First-principles data

Crystal  Symmetry  Method  Energy of mixing from EuNiZnAl2 and EuPdZnAl2 in the I4mm structure [meV/atom]  Poisson's ratio (Hill average)  Longitudinal speed of sound in a polycrystal [km/s]  Transverse speed of sound in a polycrystal [km/s]  Elastic Debye temperature [K]
Eu2NiPdZn2Al4  Amm2  PBEsol  0.496  0.319  4.435  2.287  288.5